{"compound": "KCuTe", "space_group": "P63/mmc", "system": "gap: HSE06, wavelength: 589, thickness: 500", "method": "an independent-particle absorption spectrum with spin-orbit coupling (r²SCAN, with HSE06's shift)", "calculated optical absorption edge minus bandgap (with SOC) [eV]": 0.08, "refractive index at 589 nm including spin-orbit coupling": 2.84, "double refraction at a wavelength of 589 nm with spin-orbit effects included": 0.897}
{"compound": "PbS₃", "space_group": "P2₁/m, No. 11", "system": "gap: HSE06, wavelength: 589, thickness: 500", "method": "an independent-particle absorption spectrum with spin-orbit coupling (r²SCAN, with HSE06's shift)", "calculated optical absorption edge minus bandgap (with SOC) [eV]": 0.11, "refractive index at 589 nm including spin-orbit coupling": 3.49, "double refraction at a wavelength of 589 nm with spin-orbit effects included": 0.224}
{"compound": "BiSb3S6", "space_group": "P21/m", "system": "gap: HSE06, wavelength: 589, thickness: 500", "method": "an independent-particle absorption spectrum with spin-orbit coupling (r²SCAN, with HSE06's shift)", "calculated optical absorption edge minus bandgap (with SOC) [eV]": 0.26, "refractive index at 589 nm including spin-orbit coupling": 4.38, "double refraction at a wavelength of 589 nm with spin-orbit effects included": 0.956}